Calculated properties

amorphous InGaZnO4 of low density (5.53 g/cm³), Ga atom (neighbours O at 1.82, 1.83 and 1.87 Å; H at 1.64 Å; nearest metal Ga at 3.11 Å; 1.64 Å from the defect) at an O vacancy holding two H (charge 0; as two H on metals; the missing O was bonded to 3 In and 1 Ga; nearest metals Ga at 1.9 Å, In at 2.3 Å, In at 2.4 Å, In at 2.8 Å and In at 3.6 Å) / DFT-r2SCAN (remark: not checked against measurements; a learned potential made the glass; includes a lasting rearrangement of the glass; with the core hole its sign may differ) / initial-state chemical shift of the Ga 1s binding energy from its mean in the defect-free film: 0.07 eV / initial-state gallium 1s core-electron binding energy minus that of the same atom without the defect: 0.32 eV